Computed values

BLYP gives Sr2YScAg2S2Se4 (space group C2/m) an alloy formation enthalpy from the Cmcm parent compounds SrYAgSSe2 and SrScAgSSe2 of 1.020 meV per atom.